| formula | space group | theory | result |
|---|---|---|---|
| C32H20Cu2Mo4N4O17 | P-1 | r2SCAN+rVV10 | distance to the next valence band of its spin 0.01 eV; distance to the valence top of the other spin 0.10 eV |
| Li7OF5 | Cmcm | DFT-r2SCAN | electron effective mass 1.00 electron masses |
| Ca2Ir5SnSi2 | P4/mbm | DFT-r2SCAN | interband ε2 (3 eV) 10; interband ε2 (5 eV) 8.6 |
| Y2Fe2Ni15 | R-3m | DFT-r2SCAN | field gradient Vzz (Y) 4.14 ×10²¹ V/m²; field gradient's asymmetry (Y) 0.00; field gradient Vzz (Fe) -0.80 ×10²¹ V/m²; field gradient's asymmetry (Fe) 0.00 |
| Sc4NbRu5 | P4/mmm | DFT-r2SCAN | resistivity times mean free path along worst axis 14.4 ×10⁻¹⁶ Ω m² |
| LaNi4Au8 | I4/mmm | DFT-r2SCAN | states at the Fermi level 0.49 per eV per atom |
| AgCl3 | R-3m | r2SCAN+rVV10 shifted to the HSE06 gap | calculated onset above band gap 0.46 eV; onset of direct absorption at 10 per μm 2.76 eV; direct absorption at 589 nm 0.81 per μm; efficiency of an ideal solar cell 0.5 μm thick by direct absorption 17.2 % |
| BaLa2MnSe5 | I4/mcm | r2SCAN+rVV10 | distance to the next valence band of its spin 0.00 eV |
| Tl3Mn2UTe6 | C2/m | r2SCAN+rVV10 | sizes of spin moments (with spin-orbit coupling, Mn) 4.42 μB; sizes of spin moments (with spin-orbit coupling, U) 1.83 μB |
| C14H21BrO3 | P21 | r2SCAN + spin-orbit coupling | valence spin splitting 0.00 meV; conduction spin splitting 0.00 meV |
| AgPdO(AsO4) | C2/c | DFT-r2SCAN | field gradient Vzz (Ag) 7.80 ×10²¹ V/m²; field gradient's asymmetry (Ag) 0.25; field gradient Vzz (As) 1.30 ×10²¹ V/m²; field gradient's asymmetry (As) 0.76; quadrupole coupling size (As) 9.74 MHz; highest NQR line (As) 5.32 MHz |
| TaOBr3 | C2/m | r2SCAN+rVV10 shifted to the HSE06 gap | refractive index at long wavelengths 2.20; electronic permittivity 4.86; refractive index at 589 nm 2.33; birefringence at long wavelengths 0.168; birefringence at 589 nm 0.215; Abbe number 12 |
| Ti6Rh5Ge | Immm | DFT-r2SCAN | mean Bader basin volume (Ti) 10.0 Å³; mean Bader basin volume (Rh) 19.8 Å³; mean Bader basin volume (Ge) 18.7 Å³ |
| Cu5Zn2 | C2/c | DFT-r2SCAN | unscreened plasma energy of free electrons 8.24 eV; least unscreened plasma energy over polarisations 7.20 eV; lowest plasmon 12.31 eV; plasmonic quality −ε1/ε2 at 633 nm 2.9; sunlight absorbed by an opaque piece 18 %; daylight through a 10 nm film 38 % |
| TaMo2 | P4/mmm | DFT-r2SCAN | shear modulus 107 GPa; Young's modulus 281 GPa; Poisson ratio 0.32; density 12.7 g/cm³; hydrostatic bulk modulus 253 GPa; universal anisotropy index 0.32 |
| Na3LiU2S6 | C2/m | DFT-r2SCAN | plasma frequency 0.40 eV; rms Fermi velocity 1.02 ×10⁵ m/s; resistivity times mean free path 336 ×10⁻¹⁶ Ω m²; lowest plasma frequency 0.13 eV; highest plasma frequency 0.52 eV; resistivity times mean free path along best axis 203 ×10⁻¹⁶ Ω m² |